Computed values

compound	space group	case	theory	remark	ΔE_sub [eV]
monoclinic ScTl2BiS4	P2/m, no. 10	point defect Cl_S (6-fold site), 1/16 substitution	DFT-PBEsol	-	-0.07
6H-SiC	P63mc	Te substituting for Si (site 1 of 3), 1 in 24	r2SCAN+rVV10	-	7.80
orthorhombic ferroferric oxide (Fe3O4)	Amm2, no. 38	point defect Zr_Fe (site 1 of 2), 1/18 substitution	vdW-DF2	doubtful: it includes the strain energy of another functional's geometry	-6.44
tetragonal CaAgAsO4	I-4, no. 82	point defect K_Ca, 1/4 substitution	vdW-DF-cx	doubtful: it includes the strain energy of another functional's geometry	3.21
monoclinic Sr4Au5Ge3	Cm, no. 8	point defect In_Au (site 4 of 5), 1/15 substitution	PET-MAD-S 1.6 (machine-learned potential)	-	0.48
Pt4S3Te5	P3m1	I substituting for Te (site 2 of 5), 1 in 20	PET-OMat-S (machine-learned potential)	doubtful: it includes the strain energy of another functional's geometry	0.84
Ti2Pd2InGa	P-6m2	Mn substituting for Ti, 1 in 12	SevenNet-l3i5 (machine-learned potential)	-	0.59
trigonal Mg2B	P-3m1, no. 164	point defect Ga_B, 1/18 substitution	DFT (r2SCAN)	-	1.93
trigonal Hg3Zn5S5Se3	P3m1, no. 156	point defect I_Se (next to 4 Hg), 1/9 substitution	BEEF-vdW	doubtful: it includes the strain energy of another functional's geometry	0.25
monoclinic ZrTiSn2S8	P2/m, no. 10	point defect Sb_S (next to 2 Sn and 1 Zr), 1/16 substitution	PET-OMat-S (machine-learned potential)	doubtful: it includes the strain energy of another functional's geometry	0.78
trigonal Zr6SiSb2	P31m, no. 157	point defect Nb_Zr (12-fold site), 1/18 substitution	SCAN+rVV10	doubtful: it includes the strain energy of another functional's geometry	0.74
ScAlTiO5	Cmc21	S substituting for O (site 4 of 5), 1 in 30	vdW-DF2	doubtful: it includes the strain energy of another functional's geometry	3.79
tetragonal HfSnO4	I-4m2, no. 119	point defect Sc_Hf, 1/5 substitution	SevenNet-0 (machine-learned potential)	-	2.19
fergusonite yttrium niobate	-	point defect Br_O (4-fold site), 1/16 substitution	WC	doubtful: it includes the strain energy of another functional's geometry	5.48
tetragonal YNiAl5	P4/mmm, no. 123	point defect Sc_Y, 1/4 substitution	DFT (r2SCAN)	-	-0.11
tetragonal PtAgCuAl9	P4mm, no. 99	point defect Ga_Al (site 9 of 9), 1/36 substitution	PET-MAD-S 1.6 (machine-learned potential)	-	0.15